First-principles data

Compound, Space group, System, Theory, Result
C2 Nb1 Ta1 V2, P3m1, -, LDA, density of states within about 0.2 eV of the Fermi level 0.495 states/eV per atom
Cu2 In2 Mg1 S5, Cm, biaxially strained by +1.5% in the (010) plane, HSE03, theoretical band gap 1.00 eV